First-principles data

With MACE-MPA-0+D3(BJ) (machine-learned potential), we obtain for Br2 Cl1 Si1 in #12 (pressurized to 2 GPa) a lowest zone-center optical phonon frequency (negative if imaginary) of 28.44 cm-1.

With GGA-PBEsol, we obtain for Pd1 Ta2 in #129 a lowest zone-center optical phonon frequency (negative if imaginary) of 82.32 cm-1.

With PET-OMAD-S+D3(BJ) (machine-learned potential), we obtain for Cd2Zn2S3Te in R3m a lowest zone-center optical phonon frequency (negative if imaginary) of 25.80 cm-1, a Tr(κ_L)/3 at 300 K of 1.774 W m⁻¹ K⁻¹, a κ_L perpendicular to c at 300 K of 2.281 W m⁻¹ K⁻¹, a lattice thermal conductivity in the c direction at 300 K of 0.761 W m⁻¹ K⁻¹ and an orientation-averaged phonon thermal conductivity at 300 K for isotopically pure material of 1.805 W m⁻¹ K⁻¹.

With r²SCAN, we obtain for Al3 As6 Ga2 Tl1 in #156 a lowest zone-center optical phonon frequency (negative if imaginary) of 28.56 cm-1.

Calculations on F5 K2 Na1 Rb2 in #12 with GGA-PBEsol yield a lowest zone-center optical phonon frequency (negative if imaginary) of 62.82 cm-1, an ε_∞ (isotropic average) of 2.079 and a n_avg (long-wavelength limit, mean over directions) of 1.442.

With HSE, we obtain for AlB3P2As2 in Cmm2 a lowest zone-center optical phonon frequency (negative if imaginary) of 158.0 cm-1.

With r2SCAN+rVV10, we obtain for Hf3SSe5 in P3m1 a lowest zone-center optical phonon frequency (negative if imaginary) of 17.99 cm-1.

With GGA-PBEsol, we obtain for magnetite (Fe3O4) in Fd-3m (+3% uniaxial strain along [001], other dimensions held) (remark: doubtful) a lowest zone-center optical phonon frequency (negative if imaginary) of 170.1 cm-1.

With r²SCAN, we obtain for Be3 Se4 Zn1 in #38 a lowest zone-center optical phonon frequency (negative if imaginary) of 75.69 cm-1.

Calculations on Ba1 Mg2 O8 Sb2 in #148 with r²SCAN yield a lowest zone-center optical phonon frequency (negative if imaginary) of 57.40 cm-1.

With r2SCAN+D3(BJ)-ATM, we obtain for Br1 Ca1 O6 Tl1 in #149 (fixed CaTlO6I cell) a lowest zone-center optical phonon frequency (negative if imaginary) of 50.47 cm-1.

Calculations on Hg1 Se4 Si1 Tl2 in #121 with HSE yield a lowest zone-center optical phonon frequency (negative if imaginary) of 14.05 cm-1.

With HSE, we obtain for Be1 Cd3 S2 Se2 in #160 a lowest zone-center optical phonon frequency (negative if imaginary) of 31.52 cm-1.

With r²SCAN, we obtain for Mg3 Sn1 Te4 in #166 a lowest zone-center optical phonon frequency (negative if imaginary) of 47.74 cm-1.

Calculations on Ba2 Br6 K1 Tl1 in #146 with GGA-PBEsol yield a lowest zone-center optical phonon frequency (negative if imaginary) of 32.58 cm-1, an ε_∞ (isotropic average) of 3.103, a n_avg (long-wavelength limit, mean over directions) of 1.761 and a refractive index difference n_e − n_o of -0.024.

Calculations on As1 P1 Rh3 in #24 ((100) biaxial strain, ε = +2.4%) with HSE yield a lowest zone-center optical phonon frequency (negative if imaginary) of -62.57 cm-1.